InGaZnO₄ (space group #10), substitutional Cr on the Ga site (Cr_Ga), Ga and Zn ordered in rows, charge 0, spin 3/2, about Cs symmetry, nucleus: O with 1 Cr at 1.90 Å, 2 Zn at 1.98 Å and 1 Ga at 2.14 Å, 1.9 Å from the atom with the most spin by r2SCAN on HSE06 geometries (remark: in a test radical the isotropic part was over 25% off the all-electron value) → a_iso(¹⁷O) -0.01 MHz, b(¹⁷O) in A∥ = a + 2b 2.81 MHz
baddeleyite-type HfO₂, substitutional As on the O site (As_O), charge +2, spin 1/2, on the O site with 3 Hf at a mean 2.08 Å, about C1 symmetry, nucleus: O with 4 Hf at 2.05 to 2.29 Å, 2.54 Å from the atom with the most spin by HSE06 (remark: this charge is never the stable one) → a_iso(¹⁷O) -15.2 MHz, b(¹⁷O) in A∥ = a + 2b -4.11 MHz, electric quadrupole interaction constant eQV_zz/h of O-17 -1.44 MHz, electric field gradient asymmetry parameter 0.60, N↑ − N↓ in the atom's Voronoi cell 0.029 electrons, site-projected net spin of s character (PAW sphere) 0.002 electrons
beta-Ga₂O₃, N-vacancy pair (N_O–V_Ga), charge +3, spin 1/2, on the Ga site with 4 O at a mean 1.84 Å and the O site with 3 Ga at a mean 1.91 Å, about Cs symmetry, nucleus: O with 3 Ga at 1.86 to 1.92 Å, 3.89 Å from the atom with the most spin by DD-PBE0 on HSE06 geometries → a_iso(¹⁷O) -7.69 MHz, b(¹⁷O) in A∥ = a + 2b -1.44 MHz, electric quadrupole interaction constant eQV_zz/h of O-17 6.07 MHz, N↑ − N↓ in the atom's Voronoi cell 0.008 electrons
bixbyite In₂O₃ (space group #206), substitutional Cu on the In site (Cu_In), charge +1, spin 3/2, on the In site with 6 O at a mean 2.18 Å, about C1 symmetry, nucleus: O with 1 Cu at 2.07 Å and 3 In at 2.18 to 2.26 Å, 2.07 Å from the atom with the most spin by HSE06 (remark: the ground state is unsure) → a_iso(¹⁷O) -17.3 MHz, b(¹⁷O) in A∥ = a + 2b -8.16 MHz, electric quadrupole interaction constant eQV_zz/h of O-17 3.86 MHz, electric field gradient asymmetry parameter 0.47, N↑ − N↓ in the atom's Voronoi cell 0.225 electrons, site-projected net spin of s character (PAW sphere) 0.008 electrons
alpha-quartz SiO₂, C-Cu pair (C_O–Cuᵢ), charge 0, spin 1/2, about C1 symmetry, nucleus: O with 2 Si at 1.60 to 1.63 Å, 2.77 Å from the atom with the most spin by DD-PBE0 on HSE06 geometries → a_iso(¹⁷O) -17.0 MHz, b(¹⁷O) in A∥ = a + 2b -3.56 MHz, electric quadrupole interaction constant eQV_zz/h of O-17 -5.13 MHz, N↑ − N↓ in the atom's Voronoi cell 0.023 electrons
rutile GeO2 (space group P42/mnm), vacancy of Ge, charge -2, spin 1, about Ci symmetry, nucleus: O with 3 Ge at 1.88 to 1.93 Å, 2.48 Å from the atom with the most spin, mean of 2 alike by DD-PBE0 on HSE06 geometries → a_iso(¹⁷O) -7.62 MHz, b(¹⁷O) in A∥ = a + 2b -6.34 MHz, electric quadrupole interaction constant eQV_zz/h of O-17 7.11 MHz, N↑ − N↓ in the atom's Voronoi cell 0.067 electrons
sinoite (Si₂N₂O), antisite O on the N sublattice (O_N), charge -2, spin 1/2, about C1 symmetry, nucleus: O with 2 Si at 1.61 to 1.71 Å, 3.65 Å from the atom with the most spin by DD-PBE0 on HSE06 geometries (remark: this charge is never the stable one) → a_iso(¹⁷O) -49.2 MHz, b(¹⁷O) in A∥ = a + 2b -2.60 MHz, electric quadrupole interaction constant eQV_zz/h of O-17 -6.01 MHz, N↑ − N↓ in the atom's Voronoi cell 0.022 electrons
monoclinic ZrO2 (space group P21/c), interstitial O, charge +1, spin 1/2, about C1 symmetry, nucleus: O with 3 Zr at 2.07 to 2.15 Å and 1 O at 2.24 Å, 2.24 Å from the atom with the most spin by DD-PBE0 on HSE06 geometries (remark: this charge is never the stable one) → a_iso(¹⁷O) -26.5 MHz, b(¹⁷O) in A∥ = a + 2b -28.5 MHz, electric quadrupole interaction constant eQV_zz/h of O-17 -1.79 MHz, N↑ − N↓ in the atom's Voronoi cell 0.169 electrons
ordered Hf₀.₅Zr₀.₅O₂ (space group #7), substitutional Al on the Zr site (Al_Zr), polar orthorhombic phase, Hf and Zr in alternate (001) planes, charge +1, spin 1, about C1 symmetry, nucleus: O with 2 Zr at 2.00 to 2.25 Å and 1 Hf at 2.13 Å, 2.69 Å from the atom with the most spin by HSE06 (remark: a lower, rearranged state exists) → a_iso(¹⁷O) -4.55 MHz, b(¹⁷O) in A∥ = a + 2b -4.13 MHz, electric quadrupole interaction constant eQV_zz/h of O-17 1.60 MHz, electric field gradient asymmetry parameter 0.49, N↑ − N↓ in the atom's Voronoi cell 0.046 electrons, site-projected net spin of s character (PAW sphere) 0.001 electrons
MgO, Mg monovacancy (V_Mg), charge +2, spin 2, about D4h symmetry, nucleus: O with 5 Mg at 2.13 to 2.25 Å, with the most spin, mean of 4 alike by r2SCAN on HSE06 geometries (remark: HSE06, which gave the structure, may spread the hole too far; in a test radical the isotropic part was over 25% off the all-electron value) → a_iso(¹⁷O) -19.5 MHz, b(¹⁷O) in A∥ = a + 2b -22.3 MHz
α-Al2O3 (space group R-3c), C on Al's site next to a vacancy of O, charge 0, spin 1/2, about C1 symmetry, nucleus: O with 1 C at 1.47 Å and 3 Al at 1.90 to 2.21 Å, 1.47 Å from the atom with the most spin by PBEsol on HSE06 geometries (remark: this charge is never the stable one) → a_iso(¹⁷O) -5.38 MHz, b(¹⁷O) in A∥ = a + 2b -9.16 MHz, electric quadrupole interaction constant eQV_zz/h of O-17 -7.17 MHz, N↑ − N↓ in the atom's Voronoi cell 0.051 electrons
hexagonal La2O3 (space group P-3m1), vacancy of O, charge +1, spin 1/2, on the O site with 6 La at a mean 2.73 Å, about D3d symmetry, nucleus: O with 6 La at 2.69 to 2.76 Å, 5.11 Å from the atom with the most spin, mean of 2 alike by PBEsol on HSE06 geometries → a_iso(¹⁷O) -0.80 MHz, b(¹⁷O) in A∥ = a + 2b -0.08 MHz, electric quadrupole interaction constant eQV_zz/h of O-17 0.48 MHz, N↑ − N↓ in the atom's Voronoi cell 0.000 electrons
HfSiO₄ (space group #141), substitutional N on the O site (N_O), charge 0, spin 1/2, about Cs symmetry, nucleus: O with 1 Si at 1.62 Å and 2 Hf at 2.11 to 2.26 Å, 2.81 Å from the atom with the most spin, mean of 2 alike by r2SCAN on HSE06 geometries (remark: in a test radical the isotropic part was over 25% off the all-electron value) → a_iso(¹⁷O) -2.79 MHz, b(¹⁷O) in A∥ = a + 2b -3.17 MHz
cubic Y₂O₃, O monovacancy (V_O), charge -1, spin 1/2, about C1 symmetry, nucleus: O with 4 Y at 2.21 to 2.33 Å, 2.33 Å from the atom with the most spin by PBEsol on HSE06 geometries → a_iso(¹⁷O) -3.18 MHz, b(¹⁷O) in A∥ = a + 2b -2.30 MHz, electric quadrupole interaction constant eQV_zz/h of O-17 -1.03 MHz, N↑ − N↓ in the atom's Voronoi cell 0.046 electrons
zinc-blende Si₀.₅Ge₀.₅, H-O pair (Hᵢ–Oᵢ), an ordered alloy, charge 0, spin 1/2, about Cs symmetry, nucleus: O with 1 Si at 1.63 Å and 1 Ge at 1.85 Å, part of the defect, 2.6 Å from the atom with the most spin by r2SCAN on HSE06 geometries (remark: this charge is never the stable one; in a test radical the isotropic part was over 25% off the all-electron value) → a_iso(¹⁷O) -81.9 MHz, b(¹⁷O) in A∥ = a + 2b -3.34 MHz
wurtzite ZnO (space group P63mc), Cu on Zn's site next to a vacancy of Zn, charge 0, spin 3/2, about C1 symmetry, nucleus: O with 1 Cu at 1.94 Å and 3 Zn at 1.94 to 2.01 Å, 1.94 Å from the atom with the most spin by DD-PBE0 on HSE06 geometries (remark: sensitive to the k-mesh) → a_iso(¹⁷O) -3.34 MHz, b(¹⁷O) in A∥ = a + 2b 2.22 MHz, N↑ − N↓ in the atom's Voronoi cell 0.071 electrons
tetragonal SrTiO₃, oxygen–strontium divacancy (V_O–V_Sr), charge +1, spin 1/2, on the O site with 4 Sr and 2 Ti at a mean 2.49 Å, about C1 symmetry, nucleus: O with 2 Ti at 1.93 to 2.30 Å and 3 Sr at 2.58 to 2.94 Å, with the most spin, mean of 2 alike by DD-PBE0 on HSE06 geometries (remark: this charge is never the stable one; some of the distortion may be the host's own) → a_iso(¹⁷O) -40.5 MHz, b(¹⁷O) in A∥ = a + 2b -73.5 MHz, electric quadrupole interaction constant eQV_zz/h of O-17 -7.30 MHz, N↑ − N↓ in the atom's Voronoi cell 0.469 electrons